r²SCAN+rVV10 run on Ca5Sb2 (space group C2/c) finished: net μ_spin (SOC) = 1.97 μB per formula unit
r2SCAN run on tetragonal TiPd4Zn5 (space group P4/mmm) finished: Drude plasma frequency = 4.33 eV, RMS Fermi velocity = 5.04 ×10⁵ m/s, bulk resistivity × electron mean free path = 14.0 ×10⁻¹⁶ Ω m², lowest free-carrier plasma energy = 2.17 eV, ħω_p (max) = 5.08 eV, ρλ product along the best axis = 10.3 ×10⁻¹⁶ Ω m²
r2SCAN run on cubic MnRuPdAl (space group F-43m) finished: second-order elastic constant C11 = 253 GPa, second-order elastic constant C12 = 151 GPa, second-order elastic constant C44 = 116 GPa
r2SCAN run on monoclinic YCu2F6 (space group C2/m) finished: cell volume per atom = 13.5 Å^3/atom